First-principles data

PBE+D3(BJ) gives RuBr₃ in P6₃/mcm a density of states N(E) averaged over approximately EF ± 0.4 eV of 0.601 states/eV per atom. GGA-PBEsol predicts that KNaGa3 in I4/mmm has a density of states N(E) averaged over approximately EF ± 0.4 eV of 0.189 states/eV per atom. GGA-PBEsol gives a Bi dopant on a Te site (BiTe) in a sheet of HfTeS₂ (25% Bi doping) a density of states N(E) averaged over approximately EF ± 0.4 eV of 0.203 states/eV per atom. GGA-PBE gives S substituting for N (site 2 of 4) in MoWN2 in P3m1 (1 in 16) a density of states N(E) averaged over approximately EF ± 0.4 eV of 0.436 states/eV per atom.